Calculated properties

When scandium chromium telluride (ScCr2Te4) in #12 is calculated with PBEsol, the cell volume per atom is 25.0 Å³ per atom. When an intermetallic Ti2TaBi(110) slab in #123 (7.4 Å film) is calculated with HISS, the density of states N(E) averaged over approximately EF ± 0.2 eV is 0.495 states/eV per atom. We ran PBEsol+D3(BJ) on a neutral V_Ga center (site 1 of 5) in In2Ga5P6As in #1 (42-atom cell) (remark: doubtful) and found that its total spin magnetic moment of the cell is 0.390 μB and its maximum local spin moment is 0.059 μB. We ran PBEsol on intermetallic W5RuPt4 in #123 and found that its formation energy from the elements is -0.17 eV/atom. When intermetallic Zr4MoGa3 in #140 is calculated with MACE-MPA-0 (machine-learned potential), the C44 is 45.65 GPa, the highest zone-center phonon frequency of the computed cell is 225.9 cm-1, the Hill-averaged Poisson ratio is 0.274, the polycrystalline longitudinal sound velocity is 5.053 km s⁻¹, the transverse acoustic velocity vT in polycrystalline form is 2.821 km s⁻¹ and the ΘD (elastic) is 351.4 K. We ran r2SCAN+D3(BJ) on a sheet of Sb2S2Te in R3m (1 layer) and found that its avg. NN distance rNN is 2.817 Å, its thickness t measured between outermost atomic centres is 6.646 Å and its unit-cell parameter a is 4.013 Å. When a KTlCdSnTe4(010) slab in #23 (16.8 Å film) is calculated with PBEsol, the valence band maximum below the vacuum level is 5.51 eV. When a neutral V_Te center (site 4 of 4) in ordered Mg0.125Cd0.875Te in #42 (32-atom cell) is calculated with HSE06, the calculated largest eigenvalue gap in the neighborhood of the Fermi level is 1.796 eV and the calculated HOMO-LUMO energy gap ΔEHL is 1.796 eV. We ran PBEsol on a neutral Hg_Ni center in intermetallic NiHg4 in #229 (25-atom cell) and found that its density of states N(E) averaged over approximately EF ± 0.4 eV is 0.272 states/eV per atom. We ran GAM on a neutral V_Pd center in intermetallic ScPdAuAg in #119 (32-atom cell) and found that its density of states N(E) averaged over approximately EF ± 0.4 eV is 0.490 states/eV per atom. When a neutral V_Se center (next to 3 Ta) in TaWS2Se2 in #156 (24-atom cell, from the pure elements) is calculated with vdW-DF-C09 (remark: doubtful: it includes the strain energy of another functional's geometry), the formation enthalpy is 2.54 eV. When Zr4Pd3PtGe4 in Pm is calculated with r²SCAN, the density of states N(E) averaged over approximately EF ± 0.4 eV is 0.260 states/eV per atom and the mixing enthalpy with respect to Pnma ZrPtGe and Pnma ZrPdGe is -2.978 meV atom⁻¹. We ran HSE06 on a B5N4P(100) slab in #82 (12.1 Å film) and found that its calculated Eg is 1.52 eV. When an YGeS(101) slab in #129 (6.9 Å film) is calculated with LDA (remark: doubtful: it includes the strain energy of another functional's geometry), the surface energy is 1.01 J/m². When intermetallic Ta6CrRu in #139 is calculated with r2SCAN-L (remark: doubtful: it includes the strain energy of another functional's geometry), the formation energy from the elements is -0.14 eV/atom. When a (010)-oriented surface of lanthanum aluminum oxide (LaAlO3) in #15 (9.8 Å film) is calculated with HSE06, the valence band maximum below the vacuum level is 6.22 eV.